Compound, Space group, System, experimental value, Functional, Remark, Result
Sn2Ge5Si, R3m, -, -, SCAN, doubtful, density of states within about 0.4 eV of the Fermi level 0.121 states/eV per atom
rock-salt MgS(001) slab, -, 13.1 Å thick, -, PW91, doubtful: it includes the strain energy of another functional's geometry, surface energy 0.40 J/m²
MgZr, R-3m, -, -, optB88-vdW, -, density of states within about 0.2 eV of the Fermi level 0.583 states/eV per atom; mean Fermi velocity 4.330 10⁵ m/s
BaLa2ZrO6(001) slab, P21/c, 12.0 Å thick, -, DFT-PBE, -, ionization potential 3.91 eV
hexagonal La2O3, -, -, band gap = 5.7 eV, PBE+D4, -, calculated widest gap near the Fermi level 3.877 eV; calculated gap between filled and empty levels 3.877 eV
ScIrAs, P-62m, "sulfur dopant on an arsenic site (SAs) (next to 6 Ir and 3 Sc), S doping level: 11.1%", -, DFT (r2SCAN), -, density of states within about 0.4 eV of the Fermi level 0.373 states/eV per atom
K2WBrCl5, I4mm, -, -, DFT (r2SCAN), doubtful: the cell and its end members may not have kept one structure, energy of mixing from K2WCl6 and K2WBr6 in the Fm-3m structure 3.180 meV/atom
In2GaP3(100) slab, I-4m2, 10.1 Å thick, -, PBE+D3(BJ), doubtful: it includes the strain energy of another functional's geometry, surface energy 0.88 J/m²
ZrSeTe, P3m1, -, -, PBE+D3(BJ), -, density of states within about 0.4 eV of the Fermi level 0.268 states/eV per atom
HfTiPtSe6, P3m1, "neutral titanium-site vacancy (VTi), vs. pure elements, 36 atoms/cell", -, optB88-vdW, doubtful: it includes the strain energy of another functional's geometry, defect formation energy 5.09 eV
Ni8GeSi3, Pm, "neutral nickel-site vacancy (VNi) (site 6 of 8), supercell of 24 atoms", -, DFT-PBEsol, -, density of states within about 0.4 eV of the Fermi level 0.451 states/eV per atom
CoNi3Si8, Cmmm, "neutral silicon on the nickel site (SiNi) (site 1 of 2), vs. pure elements, 24 atoms/cell", -, SevenNet-0 (machine-learned potential), -, defect formation energy 2.53 eV
MoSi2-type AlAu2, I4/mmm, "(001) surface, 4.4 Å film", -, PET-OMAD-S (machine-learned potential), -, surface energy 1.28 J/m²
Ta2NbVO10, Pm, -, -, revPBE, -, volume 12.8 Å³ per atom
WMoS2Se2, Cm, "isolated sheet, 2-layer slab", -, SCAN, -, mean electron mass 0.40 electron masses
WMo3, Immm, "(010) surface, 8.9 Å film", -, DFT-PBE, -, work function 4.27 eV